DFT results

Calculations on Ta3NbN4 (C2) with r²SCAN yield a volume of 10.8 Å³ per atom. With r²SCAN, we obtain for NaCl-type BaSe a bulk modulus of 38 GPa. As measured, it has a bulk modulus of 41.5 GPa. With MACE-MPA-0 (machine-learned potential), we obtain for NaCl-type YBi (remark: without LO-TO splitting) a highest zone-center phonon of 127 cm⁻¹. Calculations on PtPdSi2 (Pmn2_1, No. 31) (under biaxial strain of +2% in the (010) plane) with r²SCAN yield a longest distance from Pd to its first shell of neighbours of 2.992 Å and a strain normal to the (010) plane of -1.503 %.